First-principles data

1. CoLi<sub>3</sub>MnNiO<sub>6</sub> [C2, #5]: PBE+U (remark: the highest of several in any direction) LO phonon at Γ 641 cm⁻¹